First-principles data

amorphous Al3O3N, reaction Al-N + NH3 → Al-NH2 + H-N of one molecule with one Al-N bond, at one 1.88 Å bond picked for a low transition state and for a low product, with the attacked Al bonded to 4 O and 1 N, and the leaving N to 4 Al at angles of 89°, 109° and 110° to the bond, at the transition state by r2SCAN+rVV10 (remark: a learned potential made the glass; other bonds change too; the attacked bond doesn't fully break) => Bader charge of the attacked Al 2.50 e, Bader charge of the leaving N -2.19 e, Bader charge of the molecule's N -1.53 e, Bader charge of the transferred H 0.41 e